Computed values

the reaction Mo(CH2CHCH2)Cp(CO)2(g) + 3 CH3CH2OH(g) → Mo(s) + 8/3 CH3CHCH2(g) + 3 CH3CHO(g) + 2 CO(g) / r²SCAN+rVV10//rev-vdW-DF2 (remark: this method missed its lab check, putting depositions too far uphill) / reaction energy (electronic) 3.57 eV / free energy change of the reaction at 200 °C, 1 bar of each gas 0.06 eV / free energy change of the reaction at 300 °C, 1 bar of each gas -0.58 eV / free energy change of the reaction at 400 °C, 1 bar of each gas -1.21 eV